Calculated properties

DFT (r2SCAN) predicts that Cs2Hg2Br2I3Cl (space group Pm) (+0.8% uniaxial strain along [001]) has a longest I–X distance (X = first-shell neighbor) of 2.794 Å and an average lateral strain of -0.181 %.
hybrid DFT (HSE06) gives C4H7I2NTe2 (space group Cc) (+1.2% uniaxial strain along [001]) a longest I–X distance (X = first-shell neighbor) of 3.598 Å and an average lateral strain of -0.114 %.
HSE06+D3 gives IBr3 (space group P-1, no. 2) (under an applied pressure of 4 GPa) a longest I–X distance (X = first-shell neighbor) of 2.891 Å and a volume change of -24.58 %.
r2SCAN+D3(BJ) gives BiSeI (space group P2_1/m, no. 11) (+1% (100) biaxial strain) a longest I–X distance (X = first-shell neighbor) of 3.350 Å and a relative change in the (100) interplanar spacing of -1.383 %.
HSE06+D3 gives C6I6 (space group P2_1/c, no. 14) (-2.25% (001) biaxial strain) a longest I–X distance (X = first-shell neighbor) of 2.092 Å.
HSE06+D3 gives KSbI4 (space group C2/m) (+1.5% biaxial strain in the (100) plane) a longest I–X distance (X = first-shell neighbor) of 3.068 Å and a relative change in the (100) interplanar spacing of -1.306 %.
hybrid DFT (HSE06) gives NaAgI6 (space group P-1, no. 2) (+0.75% (001) biaxial strain) a longest I–X distance (X = first-shell neighbor) of 2.720 Å and a relative change in the (001) interplanar spacing of -0.912 %.
r2SCAN+D3(BJ) gives C8H20Cu2I2N4S4 (space group P-1, no. 2) (under an applied pressure of 0.5 GPa) a longest I–X distance (X = first-shell neighbor) of 2.638 Å and a volume change of -3.522 %.
r2SCAN+D3(BJ) predicts that C4H5IN2O (space group P-1) (at 4 GPa) has a longest I–X distance (X = first-shell neighbor) of 2.038 Å and a volume change of -17.18 %.
hybrid DFT (HSE06) gives RbCdInI4Br2 (space group C2, no. 5) (-1.5% (001) biaxial strain) a longest I–X distance (X = first-shell neighbor) of 2.985 Å and a relative change in the (001) interplanar spacing of 1.916 %.
DFT (r2SCAN) gives Bi2InS4I (space group C2/m) (-1.5% biaxial strain in the (001) plane) a longest I–X distance (X = first-shell neighbor) of 4.140 Å and a relative change in the (001) interplanar spacing of 1.291 %.
HSE06+D3 gives CI3F3Si (space group C2/m, no. 12) (under an applied pressure of 1.5 GPa) a longest I–X distance (X = first-shell neighbor) of 2.399 Å and a volume change of -17.81 %.
r2SCAN+rVV10 gives Cr2Se2ClI (space group Pmm2, no. 25) (+1% (001) biaxial strain) a longest I–X distance (X = first-shell neighbor) of 2.692 Å and a relative change in the (001) interplanar spacing of -1.053 %.
rVV10 predicts that ErSeI (space group Pmmn, no. 59) (-0.5% (001) biaxial strain) (remark: not the ground state) has a longest I–X distance (X = first-shell neighbor) of 3.049 Å and a relative change in the (001) interplanar spacing of 0.786 %.
hybrid DFT (HSE06) predicts that K2SI3Br3 (space group Fmm2, no. 42) (+0.8% (001) biaxial strain) has a longest I–X distance (X = first-shell neighbor) of 2.701 Å.